1. ordered InTe₀.₅S₀.₅, 2D slab: DFT (PBE) ΔE_mix vs. isostructural 2D InS and 2D InTe 4.995 meV atom⁻¹